| Formula | Space group | System | Functional | Computed bandgap [eV] | measured |
|---|---|---|---|---|---|
| YPS | Pnma, No. 62 | - | TASK | 0.00 | - |
| CdHgGe2P3As | P1, No. 1 | - | DFT-HSE06 | 0.96 | - |
| zirconium molybdenum nitride (Zr4MoN4) | I4/m, No. 87 | under biaxial strain of +1.5% in the (001) plane | MS-PBEl | 0.00 | - |
| Al4ZrGeO10 | Amm2, No. 38 | - | DFT-HSE06 | 5.85 | - |
| rhombohedral S | R-3 | - | DD-r²SCANH | 4.11 | S (Fddd): band gap 2.5 eV |
| Pb2Ca2Sb2Se | I4/mmm, No. 139 | - | TASK | 0.83 | - |
| MgGe12 | - | sheet | DFT-r2SCAN | 0.00 | - |
| Sn3Zr2SSe9 | P3m1 | -1.5% uniaxial strain along [11-20] | HSE06+D3 | 0.82 | - |
| bismuth niobate | Cmc21, No. 36 | +1% [100] uniaxial strain | DFT-HSE06 | 3.69 | unstrained BiNbO4 (phase not stated): band gap 3.5 eV |
| Mo3Ru3Ga2 | R3m | - | DFT-HSE06 | 0.00 | - |
| strontium silver germanide (SrAgGe3) | I4mm, No. 107 | - | DFT-HSE06 | 0.00 | - |
| ZrSnSe2S2 | P-4, No. 81 | - | optB86b-vdW | 1.04 | - |
| Ag2Al2S3Te | C2, No. 5 | - | N12-SX | 2.68 | - |
| B3Al4As6Sb | Imm2, No. 44 | - | DFT-HSE06 | 0.62 | - |
| B2NAs | - | sheet | DFT (LDA) | 1.11 | - |
| La2Ir3CuZn4 | P-4m2 | on the lattice of La2Ir3CuAl4 | DFT-PBEsol | 0.00 | - |